DFT results

| crystal | symmetry | method | result |
|---|---|---|---|
| AmTi2O6 | C2/m | r2SCAN | electron DOS mass m_de 6.7 m_e; 300 K effective density of conduction-band states N_C 4.4e+20 per cm³; energy separation to the next conduction band of the same spin 0.21 eV; effective mass of a hole (m*_h) 7.7 m_e; density of states effective mass of holes 8.6 m_e; effective density of states in the valence band at 300 K 6.3e+20 per cm³ |
| VCdCs2Br6 | Fm-3m | r2SCAN+U+rVV10 | electron DOS mass m_de 0.30 m_e; 300 K effective density of conduction-band states N_C 4.2e+18 per cm³; energy separation to the next conduction band of the same spin 0.22 eV; effective mass of a hole (m*_h) 4.4 m_e; density of states effective mass of holes 4.8 m_e; effective density of states in the valence band at 300 K 2.7e+20 per cm³ |
| ScAgTe2 | P-3m1 | r2SCAN+rVV10 | electron DOS mass m_de 1.4 m_e; 300 K effective density of conduction-band states N_C 4.1e+19 per cm³; energy separation between the two lowest conduction bands 1.26 eV; effective mass of a hole (m*_h) 0.24 m_e; density of states effective mass of holes 0.50 m_e; effective density of states in the valence band at 300 K 8.9e+18 per cm³ |
| C11H9CuN2O6P | P-1 | r2SCAN+rVV10 | electron DOS mass m_de 12 m_e; 300 K effective density of conduction-band states N_C 1e+21 per cm³; energy separation to the next conduction band of the same spin 0.06 eV; absolute energy difference between the majority- and minority-spin conduction band edges 0.25 eV; density of states effective mass of holes 11 m_e; effective density of states in the valence band at 300 K 9.6e+20 per cm³ |